Simulation summary

When PbBi2SnO6 (space group R32) is calculated with MACE-MPA-0 (machine-learned potential), the energy of formation is -1.26 eV per atom.

When H₂Hg₂SiO₅ (space group No. 44) is calculated with revTPSS, the computed band gap is 0.99 eV.

When Cd3Mg4O7 (space group Imm2) (+1% uniaxial strain along [010], other dimensions held) is calculated with r2SCAN meta-GGA, the mean electron mass is 0.28 electron masses.

When BiMnCs (space group No. 129) is calculated with HSE06 hybrid DFT, the computed band gap is 1.12 eV.

When Sn2Zn2S3Se (space group P3m1) (on the lattice of Hg2Zn2S3Se) is calculated with GGA-PBEsol, the density of states within about 0.2 eV of the Fermi level is 0.103 states/eV per atom.

When ordered Sr₀.₅Ca₀.₅Zr₀.₅Ti₀.₅O₃ (space group No. 84) is calculated with AM05 (remark: doubtful: it includes the strain energy of another functional's geometry), the energy relative to the I-4 order is 6.152 meV/atom.

We ran GGA-PBEsol on Mg₂SiO₄ (space group No. 164) (+2% uniaxial strain along [0001]) and found that its lattice constant a is 5.920 Å, its lattice constant c is 4.886 Å, its density is 3.151 g/cm³, its mean distance to the nearest neighbour is 1.782 Å, its shortest distance from Si to its first shell of neighbours is 1.634 Å and its longest distance from Si to its first shell of neighbours is 1.666 Å. Experimentally, unstrained Mg2SiO4 (forsterite, Pnma) has a density of 3.21 g/cm³ (given as specific gravity).

We ran GGA-PBEsol on LaSbAl₂O₆ (space group No. 121) and found that its mean electron mass is 0.28 electron masses.